Calculated properties

ZnSrOTe [P6₃mc, No. 186], neutral zinc on the strontium site, 32-atom cell
functional: GW (G₀W₀@PBEsol)
theoretical widest DOS gap near the Fermi level EF: 2.415 eV
theoretical HOMO-LUMO gap: 2.415 eV

FeMgRb₂H₆ [P3̄m1, No. 164]
functional: AM05
incompressibility: 22 GPa

Ni₂BaSi [Pmmn, No. 59], (100) facet, 4.0 Å film
functional: DFT (PBEsol)
remark: doubtful
density of states within about 0.2 eV of the Fermi energy: 0.491 states/eV per atom

GaCuOS [P2₁/c, No. 14], (001) facet, 8.8 Å film
functional: HLE16
theoretical VBM–CBM gap: 2.20 eV